First-principles data

Pt3Ga (Fmmm) was studied in DFT (PBEsol), where its N(E) within ~0.4 eV of E<sub>F</sub> equals 0.861 states/eV per atom and its maximum phonon frequency at Γ (simulation cell) equals 193.2 cm^-1.

Within DFT (PBEsol), Rh<sub>3</sub>Cu<sub>6</sub>In<sub>2</sub>Sn (C2/m) is found to have a N(E) within ~0.4 eV of E<sub>F</sub> of 0.304 states/eV per atom, a VRH shear modulus G of 69.90 GPa, a Hill-averaged Young's modulus of 184.1 GPa, a maximum phonon frequency at Γ (simulation cell) of 240.6 cm^-1, an alloy formation enthalpy from the P4/mmm parent compounds RhCu<sub>2</sub>In and RhCu<sub>2</sub>Sn of -8.819 meV/atom and a ν<sub>VRH</sub> of 0.317.

Within DFT (r2SCAN), ordered Ta<sub>0.5</sub>Nb<sub>0.5</sub>PtPd<sub>4</sub> (C2/m) ([100] axis strained uniaxially by +4.5%) is found to have a N(E) within ~0.4 eV of E<sub>F</sub> of 0.583 states/eV per atom, a total energy per atom referenced to zero strain of 15.48 meV/atom and a tension-positive uniaxial stress of 7.416 GPa.

CrCo<sub>3</sub> (Pm-3m) (cell parameters taken from CrPd<sub>3</sub>) was studied in DFT (PBEsol), where its N(E) within ~0.4 eV of E<sub>F</sub> equals 1.883 states/eV per atom, its spin polarization around the Fermi energy equals -37.98 %, its maximum phonon frequency at Γ (simulation cell) equals 150.0 cm^-1 and its largest local spin magnetic moment μ<sub>spin</sub> equals 3.233 μ_B.

La3ZnN (P4/mmm) was studied in HSE03, where its N(E) within ~0.4 eV of E<sub>F</sub> equals 0.751 states/eV per atom.

PtSi<sub>2</sub> (Fm-3m) was studied in DFT (r2SCAN), where its N(E) within ~0.4 eV of E<sub>F</sub> equals 0.264 states/eV per atom and its maximum phonon frequency at Γ (simulation cell) equals 415.7 cm^-1.

Within AM05, W<sub>8</sub>Al<sub>3</sub>C (P422) is found to have a N(E) within ~0.4 eV of E<sub>F</sub> of 0.631 states/eV per atom.

MgMo<sub>2</sub>O<sub>4</sub> (Fd-3m) (external pressure of 9 GPa) was studied in DFT (PBEsol), where its N(E) within ~0.4 eV of E<sub>F</sub> equals 0.439 states/eV per atom.

Within DFT (r2SCAN), Nb<sub>6</sub>Mo<sub>5</sub>W (Imm2) is found to have a N(E) within ~0.4 eV of E<sub>F</sub> of 0.690 states/eV per atom, a maximum phonon frequency at Γ (simulation cell) of 258.0 cm^-1 and an alloy formation enthalpy from the Fd-3m parent compounds NbW and NbMo of -0.135 meV/atom.

Within MS1, Ta<sub>2</sub>V<sub>2</sub>WCr (P4mm) is found to have a N(E) within ~0.4 eV of E<sub>F</sub> of 1.077 states/eV per atom and an alloy formation enthalpy from the P4/mmm parent compounds Ta<sub>4</sub>WCr and V<sub>4</sub>WCr of 12.10 meV/atom.

NiRh3Al6 (Amm2) was studied in DFT (PBEsol), where its N(E) within ~0.4 eV of E<sub>F</sub> equals 0.421 states/eV per atom and its maximum phonon frequency at Γ (simulation cell) equals 389.9 cm^-1.

Within MS-PBEl, ordered TiNb<sub>0.5</sub>Ta<sub>1.5</sub>N<sub>3</sub> (R3) (cell parameters taken from Ti<sub>2</sub>NbMo<sub>3</sub>N<sub>6</sub>) is found to have a N(E) within ~0.4 eV of E<sub>F</sub> of 0.353 states/eV per atom.